Computed values

In₆TeS₅, 2D form, uniaxially strained by -1.5% along a shortest lattice vector; DFT (PBE) (remark: doubtful); valence band maximum below the vacuum level 6.33 eV
BaGeO₂, 2D form; HSE06 hybrid DFT; valence band maximum below the vacuum level 3.55 eV